formula	functional	E − E_initial [eV]
Si: silicon with 3 Si added, structure 8015c2	r²SCAN	-1.94
HfO2: polar orthorhombic HfO2 with 1 La and 2 O added, and 1 Hf removed, in charge state −1, structure c88095	r²SCAN	-0.46